We ran rMS-RPBEl on orthorhombic Ta4NbW3Ir2 (No. 38) (remark: doubtful: it includes the strain energy of another functional's geometry) and found that its ΔH_mix relative to Ta2W2Ir (I4/mmm) and Ta2Nb2Ir (I4/mmm) is -22.41 meV/atom.